the reaction Me-amd* → CH3CNCH3* + CH3N* on Sc/Si-terminated ScSi(010) (axes c < a < b), Me-amd: N,N'-dimethylacetamidinate by rev-vdW-DF2 (remark: this method missed its lab check; the surface itself rearranges; the barrier may be too low, as DFT didn't follow the whole path) => energy barrier for the surface reaction from the adsorbed initial state 1.65 eV